NbV2Mo in P4/mmm, (110) surface, 4.3 Å film / HSE06 / calculated band gap 0.00 eV
Ti6FeIn2 in P-62m, Hf substituting for Ti (Hf_Ti) (13-fold site), substitution level 1/18 / PBEsol / density of states within about 0.4 eV of the Fermi level 1.191 states/eV per atom
Sn6B3O9Br2Cl in R3 / LAK / formation energy -1.84 eV per atom
FePdP in P4/nmm, (100) surface, 5.4 Å thick layer / PBEsol / net magnetic moment 0.57 μB per atom
MnPdGa2 in P4/mmm, (110) surface, 5.9 Å thick layer / PBEsol / work function 4.71 eV
Sr5Ga2 in C2/c / r2SCAN+D3(BJ) / formation energy -0.28 eV per atom
YbHBr in P4/nmm / TPSS (remark: 4f levels left out) / calculated band gap 4.57 eV
Lu2Cu2SrPbSe6 in Amm2 / PET-OMat-S (machine-learned potential) / formation energy -1.26 eV per atom
fluorite-type CoSi2 in Fm-3m, Ti substituting for Si, 1 in 16 / HSE06 / substitution energy -0.03 eV
SrY2Te4 in P2/m / r2SCAN / calculated widest gap near the Fermi level 1.069 eV / calculated gap between filled and empty levels 1.069 eV
TiPt6Sn in P4/mmm, Al substituting for Sn (Al_Sn), substitution level 1/4 / HSE06 (remark: doubtful: it includes the strain energy of another functional's geometry) / substitution energy -1.32 eV
MnSe (manganese selenide) in P63mc, (10-10) surface, 3.6 Å thick layer / HSE06 (remark: not the ground state) / net magnetic moment 2.50 μB per atom
CoNi in P-6m2 / PBEsol / volume 10.4 Å³ per atom
TaNbMoMn in F-43m, (110) surface, 11.0 Å thick layer / r2SCAN / work function 4.64 eV
BaSr3Zn2 in P4mm, La substituting for Sr (13-fold site), 1 in 12 / r2SCAN / lattice constant a 3.978 Å / lattice constant c 14.55 Å / mean distance from the doped site to its 13 nearest neighbours 3.839 Å / change in volume per atom -1.361 %
Pd2AgCuIn in R3m / PET-OMAD-S (machine-learned potential) / shear modulus (Hill average) 38.88 GPa / Young's modulus (Hill average) 106.1 GPa / elastic constant C11 176.5 GPa / elastic constant C12 102.6 GPa / elastic constant C13 98.83 GPa / elastic constant C33 234.7 GPa
La2WN4 in Fddd, (001) surface, 13.1 Å thick layer / r2SCAN / electron affinity 3.49 eV
TaW3Se5Te3 in P3m1, P substituting for Se (P_Se) (site 1 of 5), substitution level 1/15 / HSE06 / density of states within about 0.4 eV of the Fermi level 0.247 states/eV per atom
La3Ga2Ge4 in C2/m, (010) surface, 8.5 Å thick layer / r2SCAN / work function 3.73 eV
Cd3Hg2S3Se2 in C2 / HSE06 / lattice constant a 13.41 Å / lattice constant b 6.002 Å / lattice constant c 9.486 Å / density 6.099 g/cm³ / mean distance to the nearest neighbour 2.574 Å / β of the conventional cell 135.0 °
In4P2AsSb in P3m1, neutral In-site vacancy (V_In) (next to 3 P and 1 Sb), periodic cell with 32 atoms / r2SCAN / mean outward shift of the defect site's first shell of neighbours -0.152 Å / largest shift of a host atom 0.444 Å
Ti3Fe4Ga in P4/mmm, (110) surface, 10.3 Å thick layer / SOGGA / net magnetic moment 0.25 μB per atom
SmSeO3Cl in Pnma, (010) surface, 7.1 Å film / r2SCAN (remark: doubtful: it includes the strain energy of another functional's geometry) / surface energy 0.40 J/m²
Nb3N in Pnma / PBEsol / volume 14.8 Å³ per atom
Na2H4AlO4Cl in P4/nmm, neutral antisite Al on the Na sublattice (Al_Na), periodic cell with 48 atoms / DD-r2SCANH (remark: doubtful: the cell's symmetry or starting geometry may have kept it from a lower structure) / calculated widest gap near the Fermi level 6.857 eV / calculated gap between filled and empty levels 0.000 eV
SnGeTe2 in Cm, (010) surface, 8.6 Å thick layer / HISS (remark: doubtful: it includes the strain energy of another functional's geometry) / surface energy 0.16 J/m²
V2FePt6 in P-62m / TM (remark: not the ground state) / density of states within about 0.2 eV of the Fermi level 0.728 states/eV per atom / spin polarisation near the Fermi level -1.65 % / largest spin moment on one atom 2.960 μB
Ac2SH4 in R-3m, P substituting for S (P_S), substitution level 1/7 / TM / net spin moment of the cell 1 μB / largest spin moment on one atom 0.284 μB
Na2CoF2Cl2 in C2/m, S substituting for Cl (S_Cl), substitution level 1/8 / PBEsol / substitution energy 1.59 eV
tetragonal yttrium niobate in I41/a, In substituting for Y (In_Y), substitution level 1/8 / HSE06 / lattice constant a 5.170 Å / lattice constant c 10.95 Å / mean distance from the doped site to its 8 nearest neighbours 2.302 Å / change in volume per atom -0.944 %
1T-tin disulfide, Ta substituting for Sn (Ta_Sn), substitution level 1/9 / r2SCAN+rVV10 (remark: doubtful: it includes the strain energy of another functional's geometry) / substitution energy -1.17 eV
RbKAuSb in Ama2, neutral K vacancy, 32-atom cell / r2SCAN / mean outward shift of the defect site's first shell of neighbours -0.032 Å / largest shift of a host atom 0.703 Å